Calculated properties

Compound  Symmetry  Case  Theory  Remark  Result
monoclinic Na₂HOBr  P2₁/m  neutral Na-site vacancy (4-fold site), 30-atom cell  GAM  doubtful: the moment doesn't fit the electron count, so bands are partly filled on this k-mesh  cell spin magnetic moment 0.667 μB; largest local spin magnetic moment μ_spin 0.186 μB
orthorhombic aluminum phosphate  Cmcm  Sn-on-P substitution, 1 in 8  optB88-vdW  -  cell spin magnetic moment 1 μB; largest local spin magnetic moment μ_spin 0.297 μB
LaAsO4  I41/a  Sn substituting for As, 1 in 4  PBEsol  -  cell spin magnetic moment 1 μB; largest local spin magnetic moment μ_spin 0.111 μB
perovskite barium stannate  -  Zn-on-Sn substitution, 1 in 8  PBEsol  -  cell spin magnetic moment 0.029 μB; largest local spin magnetic moment μ_spin 0.002 μB
rhombohedral lead hafnate  R3c  Ag-on-Pb substitution, 1 in 6  r2SCAN  -  cell spin magnetic moment 1 μB; largest local spin magnetic moment μ_spin 0.185 μB
cubic magnesium peroxide  Pa3̄  Y-on-Mg substitution, 1 in 16  PBEsol  -  cell spin magnetic moment 1 μB; largest local spin magnetic moment μ_spin 0.068 μB
wolframite indium niobate  -  Zr-on-In substitution, 1 in 4  HISS  doubtful  cell spin magnetic moment 1 μB
trigonal ordered Hf₀.₅Zr₀.₅S₀.₂₅Se₁.₇₅  P3m1  neutral S-site vacancy, 48-atom cell  TM  doubtful: the moment doesn't fit the electron count, so bands are partly filled on this k-mesh  cell spin magnetic moment 1.114 μB; largest local spin magnetic moment μ_spin 0.125 μB